Within harmonic transition-state theory on rev-vdW-DF2, the surface step HCl* + O* → OH* + Cl* over Si-terminated MoSi2(112) (tetragonal phase) (remark: this method missed its lab check on barriers; the surface itself rearranges) is found to have a log10 of the forward rate constant in site⁻¹ s⁻¹ at 200 °C and unit coverages of 12.3, a log10 of the forward rate constant in site⁻¹ s⁻¹ at 300 °C and unit coverages of 12.2, a log10 of the forward rate constant in site⁻¹ s⁻¹ at 400 °C and unit coverages of 12.0 and a log10 kb (s⁻¹ per site, unit coverages) at 300 °C of -1.2.